Simulation summary

## R3m NiS(10-11) on Fm-3m Li2Se(111)
r2SCAN+rVV10 with HSE06 band edges results
remark: this method failed a lab check: a barrier's change between two metals on one substrate
electron Schottky barrier: 2.74 eV
hole Schottky barrier: 0.934 eV

## fcc Th(100)/orthorhombic Ta3N5(001) Schottky contact
r2SCAN+rVV10 with HSE06 band edges results
remark: this method failed a lab check: a barrier's change between two metals on one substrate
electron Schottky barrier: -0.00962 eV
hole Schottky barrier: 2.24 eV

## single-layer antimonene contacted by Tl(10-10)
r2SCAN+rVV10 with HSE06 band edges results
remark: this method failed a lab check: a barrier's change between two contacts, against spectra
electron Schottky barrier: 0.572 eV
hole Schottky barrier: 0.897 eV

## fcc Pt(111)/monoclinic ScTaO4(110) Schottky contact
r2SCAN+rVV10 with HSE06 band edges results
remark: this method failed a lab check: a barrier's change between two metals on one substrate
electron Schottky barrier: 2.54 eV
hole Schottky barrier: 3.25 eV

## hexagonal WC(10-10)/monoclinic HfO2(11-1) Schottky contact
r2SCAN+rVV10 with HSE06 band edges results
remark: this method failed a lab check: a barrier's change between two metals on one substrate
electron Schottky barrier: 2.92 eV
hole Schottky barrier: 2.75 eV

## monolayer Sb2Te3 on NbS2
r2SCAN+rVV10 with HSE06 band edges results
remark: this method failed a lab check: a barrier's change between two contacts, against spectra
electron Schottky barrier: 0.572 eV
hole Schottky barrier: 0.162 eV

## hexagonal AuSn(10-10)/orthorhombic SrHfO3(010) Schottky contact
r2SCAN+rVV10 with HSE06 band edges results
remark: this method failed a lab check: a barrier's change between two metals on one substrate
electron Schottky barrier: 2.07 eV
hole Schottky barrier: 3.67 eV

## hexagonal Zn(0001)/cubic GaP(111)B Schottky contact
r2SCAN+rVV10 with HSE06 band edges results
remark: this method failed a lab check: a barrier's change between two metals on one substrate
electron Schottky barrier: 1.74 eV
hole Schottky barrier: 0.469 eV

## hexagonal AuSn(10-11)/hexagonal BN(0001) Schottky contact, fit 2
r2SCAN+rVV10 with HSE06 band edges results
remark: this method failed a lab check: a barrier's change between two metals on one substrate
electron Schottky barrier: 2.82 eV
hole Schottky barrier: 2.70 eV

## cubic NiAl(110)/orthorhombic SrSnO3(001) Schottky contact
r2SCAN+rVV10 with HSE06 band edges results
remark: this method failed a lab check: a barrier's change between two metals on one substrate
electron Schottky barrier: -0.234 eV
hole Schottky barrier: 3.81 eV

## hexagonal Dy(10-10)/cubic KMgF3(100) Schottky contact
r2SCAN+rVV10 with HSE06 band edges results
remark: this method failed a lab check: a barrier's change between two metals on one substrate; 4f levels left out
electron Schottky barrier: 2.70 eV
hole Schottky barrier: 7.10 eV

## cubic TiW(100) [bcc (100)]/tetragonal Ba2SnO4(001) Schottky contact
r2SCAN+rVV10 with HSE06 band edges results
remark: this method failed a lab check: a barrier's change between two metals on one substrate
electron Schottky barrier: 0.105 eV
hole Schottky barrier: 4.32 eV